Simulation summary

crystal; system; theory; Wiberg bond index of the B–O bond to the leaving group; IAO partial charge of the central B [e]; IAO-derived partial atomic charge on the O being displaced [e]
second intermediate in the aqueous cleavage of the B-O bond of B(OH)2-OSi(OH)3 (a cluster model of borosilicate glass) by water; "2 further explicit waters, in pure water, associative path; at this point: adduct"; ωB97M-V/SMD//B3LYP-D4; 0.48; 0.92; -0.78